Calculated properties

The removal of one surface atom as AlI(g) on I-covered Al(110) at a coverage of 4.4 I atoms/nm², starting from the clean surface (0.90 nm² surface cell) was studied in rev-vdW-DF2//r2SCAN+rVV10 (remark: not checked against measurements; an upper bound), where its removal energy (at the easiest site found, with any ligands taken from the surface) equals 2.37 eV.
The removal of one surface atom as IrCl3(g) on initially bare Ir(111), after adsorbing 3.9 Cl per nm² (0.76 nm² cell) was studied in r2SCAN+rVV10 (remark: not checked against measurements; an upper bound), where its removal energy (at the easiest site found, with any ligands taken from the surface) equals 8.23 eV.
Within rev-vdW-DF2//r2SCAN+rVV10, the removal of one surface atom as MoF6(g) on F-covered Mo(110) at a coverage of 14.3 F atoms/nm², starting from the clean surface (0.84 nm² surface cell) (remark: not checked against measurements; an upper bound) is found to have a removal energy (at the easiest site found, with any ligands taken from the surface) of 6.93 eV.
Within RPBE//r2SCAN+rVV10, the removal of one surface atom as H2O(g) on hydroxylated m-HfO2(001) (7.6 bridging OH/nm²) after adsorption of 7.6 HCl/nm² (1.05 nm² surface cell) (remark: not checked against measurements; an upper bound) is found to have a removal energy (at the easiest site found, with any ligands taken from the surface) of 0.57 eV.
Within r2SCAN+rVV10, the removal of one surface atom as SiHCl2(g) on H-saturated Si(110) (one H bonded to each top Si atom) after 3.2 HCl per nm² have been adsorbed (1.25 nm² surface cell) (remark: not checked against measurements; a rebuilt layer, which a real surface needn't reach; an upper bound) is found to have a removal energy (at the easiest site found, with any ligands taken from the surface) of 2.83 eV.
The removal of one surface atom as AlF3(g) on AlN(10-10) slab with 9.7 HF per nm² adsorbed on its originally bare surface (0.93 nm² surface cell) was studied in r2SCAN+rVV10 (remark: not checked against measurements; a rebuilt layer, which a real surface needn't reach; an upper bound), where its removal energy (at the easiest site found, with any ligands taken from the surface) equals 2.67 eV.
Within rev-vdW-DF2//r2SCAN+rVV10, the removal of one surface atom as Cu(g) on O-covered Cu(110) at a coverage of 1.4 O atoms/nm², starting from the clean surface (0.72 nm² surface cell) (remark: not checked against measurements; an upper bound) is found to have a removal energy (at the easiest site found, with any ligands taken from the surface) of 3.84 eV.
Within HSE06//r2SCAN+rVV10, the removal of one surface atom as ZnF2(g) on initially bare wurtzite ZnO(10-10), after replacing 3.0 O per nm² by 2 F each (1.34 nm² cell) (remark: not checked against measurements; an upper bound) is found to have a removal energy (at the easiest site found, with any ligands taken from the surface) of 3.55 eV.
The removal of one surface atom as GaF3(g) on initially bare GaN(10-10), after adsorbing 6.1 HF per nm² (0.99 nm² cell) was studied in HSE06//r2SCAN+rVV10 (remark: not checked against measurements; an upper bound), where its removal energy (at the easiest site found, with any ligands taken from the surface) equals 6.49 eV.
The removal of one surface atom as SiF4(g) on initially bare NiSi(010), in the setting Pnma, whose b is the shortest axis, after adsorbing 10.6 F per nm² (1.13 nm² cell) was studied in RPBE//r2SCAN+rVV10 (remark: not checked against measurements; a rebuilt layer, which a real surface needn't reach; an upper bound; the starting surface has a lower form), where its removal energy (at the easiest site found, with any ligands taken from the surface) equals -0.06 eV.
Within r2SCAN+rVV10, the removal of one surface atom as GeBr4(g) on Si0.5Ge0.5(100)-(2×1), one H on each dimer atom, with 6.5 H nm⁻² subsequently substituted by Br (1.23 nm² surface cell) (remark: not checked against measurements; an upper bound; one random arrangement of the alloy) is found to have a removal energy (at the easiest site found, with any ligands taken from the surface) of 6.90 eV.
Within r2SCAN+rVV10, the removal of one surface atom as ZnF2(g) on OH-covered am-InGaZnO4 in a rearranged geometry, with 5.2 × 10¹⁴ OH/cm² replaced by F (1.16 nm² surface cell) (remark: not checked against measurements; an upper bound; one patch of a glass that a learned potential made) is found to have a removal energy (at the easiest site found, with any ligands taken from the surface) of 4.74 eV.
The removal of one surface atom as AlI3(g) on RuAl(110) slab, initially bare, with I surface coverage of 12.0 atoms per square nanometre (1.00 nm² surface cell) was studied in RPBE//r2SCAN+rVV10 (remark: not checked against measurements; a rebuilt layer, which a real surface needn't reach; an upper bound; r2SCAN+rVV10's magnetism here may be an artefact), where its removal energy (at the easiest site found, with any ligands taken from the surface) equals -0.22 eV.
Within r2SCAN+rVV10, the removal of one surface atom as Ru(g) on Cl-covered Ru(0001) at a coverage of 1.3 Cl atoms/nm², starting from the clean surface (0.76 nm² surface cell) (remark: not checked against measurements; an upper bound) is found to have a removal energy (at the easiest site found, with any ligands taken from the surface) of 8.32 eV.
Within HSE06//r2SCAN+rVV10, the removal of one surface atom as H2O(g) on initially clean bixbyite Y2O3(111) after adsorption of 6.2 HCl/nm² (1.94 nm² surface cell) (remark: not checked against measurements; a rebuilt layer, which a real surface needn't reach; an upper bound) is found to have a removal energy (at the easiest site found, with any ligands taken from the surface) of 0.57 eV.
The removal of one surface atom as GeO(g) on initially bare Ge(100), with buckled dimers (p(2×2)), after adsorbing 18.8 O per nm² (1.28 nm² cell) was studied in r2SCAN+rVV10 (remark: not checked against measurements; a rebuilt layer, which a real surface needn't reach; an upper bound), where its removal energy (at the easiest site found, with any ligands taken from the surface) equals 3.61 eV.
Within r2SCAN+rVV10, the removal of one surface atom as SiF4(g) on F-containing a-SiO2 with 5.5 HF/nm² adsorbed (rearranged structure) (1.45 nm² surface cell) (remark: not checked against measurements; a rebuilt layer, which a real surface needn't reach; an upper bound; one patch of a glass that a learned potential made) is found to have a removal energy (at the easiest site found, with any ligands taken from the surface) of 0.90 eV.
The removal of one surface atom as TiCl(g) on TiN(100) slab, initially bare, with Cl surface coverage of 2.8 atoms per square nanometre (0.71 nm² surface cell) was studied in RPBE//r2SCAN+rVV10 (remark: not checked against measurements; an upper bound), where its removal energy (at the easiest site found, with any ligands taken from the surface) equals 6.72 eV.
The removal of one surface atom as TiF4(g) on initially bare anatase TiO2(101), after adsorbing 7.8 HF per nm² (1.16 nm² cell) was studied in rev-vdW-DF2//r2SCAN+rVV10 (remark: not checked against measurements; a rebuilt layer, which a real surface needn't reach; an upper bound), where its removal energy (at the easiest site found, with any ligands taken from the surface) equals 3.05 eV.
Within rev-vdW-DF2//r2SCAN+rVV10, the removal of one surface atom as CH4(g) on clean C(100)-(2×1) surface of diamond, with symmetric dimers, after uptake of 15.8 H atoms/nm² (1.01 nm² surface cell) (remark: not checked against measurements; an upper bound; r2SCAN+rVV10's magnetism here may be an artefact) is found to have a removal energy (at the easiest site found, with any ligands taken from the surface) of 8.61 eV.
The removal of one surface atom as GaCl3(g) on rearranged bare β-Ga2O3(010) after HCl adsorption to a coverage of 10.2 nm⁻² (1.37 nm² surface cell) was studied in rev-vdW-DF2//r2SCAN+rVV10 (remark: not checked against measurements; a rebuilt layer, which a real surface needn't reach; an upper bound), where its removal energy (at the easiest site found, with any ligands taken from the surface) equals 1.46 eV.
The removal of one surface atom as AlH3(g) on initially bare NiAl(110), after adsorbing 8.7 H per nm² (0.92 nm² cell) was studied in rev-vdW-DF2//r2SCAN+rVV10 (remark: not checked against measurements; an upper bound), where its removal energy (at the easiest site found, with any ligands taken from the surface) equals 4.14 eV.
Within r2SCAN+rVV10, the removal of one surface atom as H2O(g) on initially bare bixbyite In2O3(111), after adsorbing 13.5 H per nm² (1.78 nm² cell) (remark: not checked against measurements; a rebuilt layer, which a real surface needn't reach; an upper bound; electrons probably enter the slab's conduction band, so it's sensitive to the cell and method) is found to have a removal energy (at the easiest site found, with any ligands taken from the surface) of 1.45 eV.
The removal of one surface atom as SiF4(g) on 4H-SiC(0001), with one H on each top Si atom, after replacing 12.2 H per nm² by F (0.98 nm² cell) was studied in HSE06//r2SCAN+rVV10 (remark: not checked against measurements; a rebuilt layer, which a real surface needn't reach; an upper bound; on the hexagonally stacked one of this polytype's two terraces), where its removal energy (at the easiest site found, with any ligands taken from the surface) equals 8.75 eV.